[r2SCAN+D3(BJ)] Ti₂ZrS₃Se₃ (No. 8): atomic volume = 21.8 Å³ per atom
[TM] Pt₃PdGe₈ (No. 221): real refractive index (193 nm) = 1.318, absorption index k at 193 nm = 2.806
[r2SCAN] Al₂NiCuCo₄ (No. 65) (remark: doubtful: it includes the strain energy of another functional's geometry): heat of formation = -0.17 eV/atom
[vdW-DF-cx] TiPt2S2Se4 (P-3m1), -2% biaxial strain in the (0001) plane: atomic volume = 20.5 Å³ per atom
[MS-PBEl] In₄SbSe₃ (No. 139) (remark: doubtful: it includes the strain energy of another functional's geometry): heat of formation = -0.31 eV/atom
[r2SCAN] zinc monosulfide (No. 186): lattice constant a = 3.809 Å, c-axis lattice parameter = 43.55 Å, crystallographic density Dx = 4.139 g/cm3, avg. NN distance rNN = 2.332 Å, shortest S–neighbor distance in the first coordination shell = 2.332 Å, maximum first-shell bond length around sulfur = 2.337 Å [lab value: ZnS (wurtzite, P63mc): density = 4.0859 g/cm³ (298 K, X-ray diffraction)]
[mBEEF] ordered Sc₄.₅Al₁.₅N (No. 164) (remark: doubtful: it includes the strain energy of another functional's geometry): heat of formation = -0.86 eV/atom
[r2SCAN+rVV10] rutile tin(IV) oxide (No. 136), (100) biaxial strain, ε = +3%: harmonic average of the effective mass of holes over crystal directions = 1.671 mₑ, E_strain = 18.67 meV per atom, average in-plane stress (tensile positive) = 8.206 GPa
[MS-B86bl] AuSrO₂ (No. 12), -1.5% strain applied along the [010] axis: electron effective mass = 0.56 mₑ
[HSE06] ordered Hf₀.₅Zr₀.₅Ag₄ (No. 12), +1.2% strain applied along the [100] axis: theoretical energy gap = 0.00 eV
[MGGAC] In4GeS3 (I4/mmm), at 0.5 GPa: theoretical energy gap = 0.00 eV
[WC] SnIn₂I₄ (No. 12): heat of formation = -0.58 eV/atom
[HSE06] Sn3P4 (P-43m), +0.8% biaxial strain in the (111) plane: theoretical smallest valence-to-conduction band gap at the same k-point = 1.539 eV, median of the optical transition energies = 4.470 eV, E_strain = 1.121 meV per atom, average in-plane stress (tensile positive) = 0.905 GPa
[OFR2] ScPt5As (P4/mmm): atomic volume = 16.1 Å³ per atom
[SOGGA] AgAu₄ (No. 87): theoretical energy gap = 0.00 eV
[PET-OMAD-S+D3(BJ) (machine-learned potential)] carbon ditelluride (No. 60): atomic volume = 24.7 Å³ per atom
[LDA+U] Sn₂MnO₂Cl₂ (No. 12), uud state: net magnetic moment μ = 0.24 μB per atom
[PBEsol] Zn₃Pb₂Se₅ (No. 160), at 3 GPa: harmonic average of the effective mass of holes over crystal directions = 0.428 mₑ
[PET-MAD-S 1.6 (machine-learned potential)] Cd₃Ag₄MgCa₂ (No. 115): C11 = 44.56 GPa, C12 = 50.08 GPa, C13 = 46.17 GPa, C33 = 88.07 GPa, C44 = 19.07 GPa
[optPBE-vdW] Sn₆AuAg₂Ni₃Pd₃ (No. 146), (101̄0) biaxial strain, ε = +2%: electronic density of states near the Fermi level (within about 0.4 eV) = 0.376 states/eV per atom
[OFR2] Sc₄CP₂ (No. 139): heat of formation = -1.05 eV/atom
[HSE06] TiWSi₂C₄ (No. 156), P3m1 chemical order, 10% hetero-pairs: theoretical energy gap = 0.00 eV
[SevenNet-0 (machine-learned potential)] CrTiNbN3 (P3m1), +0.75% biaxial strain in the (10-10) plane: atomic volume = 9.9 Å³ per atom
[PBEsol] Zn₄MgS₃Se₂ (No. 119): lowest Γ-point phonon frequency excluding acoustic modes (imaginary reported as negative) = 52.04 cm⁻¹
[PET-OMat-S (machine-learned potential)] VTiZrN₃ (No. 156): heat of formation = -1.49 eV/atom
[WC] CuLuBaS₂Te (No. 63) (remark: doubtful: it includes the strain energy of another functional's geometry): heat of formation = -1.57 eV/atom
[r2SCAN] WMoNi2 (P4/mmm), on the lattice of WMoRu2: theoretical energy gap = 0.00 eV
[LDA] Zr₂WTaS₈ (No. 156) (remark: doubtful: it includes the strain energy of another functional's geometry): heat of formation = -1.23 eV/atom
[rev-vdW-DF2] Mg₂SnCdO₄ (No. 25): atomic volume = 16.7 Å³ per atom
[MACE-MPA-0 (machine-learned potential)] RuKS₃ (No. 166): lowest Γ-point phonon frequency excluding acoustic modes (imaginary reported as negative) = -79.19 cm⁻¹
[MACE-MPA-0 (machine-learned potential)] Ga₂Pt₄TaSc (No. 187): lowest Γ-point phonon frequency excluding acoustic modes (imaginary reported as negative) = 44.78 cm⁻¹
[EAM (force field)] PtCo4Ni3 (Pmm2), +2% biaxial strain in the (010) plane, other dimensions held: E_strain = 10.37 meV per atom, average in-plane stress (tensile positive) = 6.929 GPa